DFT results

At the rev-vdW-DF2 level, solid Y(bipy)(hfac)3 (hypothetical molecular solid isotypic with the dysprosium analogue, ordered approximant of a disordered crystal, P21/c, Z(primitive) = 8) shows an average yttrium–oxygen bond length of 2.340 Å, an average yttrium–nitrogen bond length of 2.503 Å, a shortest intermolecular F···H distance of 2.26 Å, a shortest intermolecular F···C distance of 2.98 Å, a shortest nonbonded F...F distance between molecules of 2.69 Å and a shortest intermolecular Y···C distance of 4.38 Å.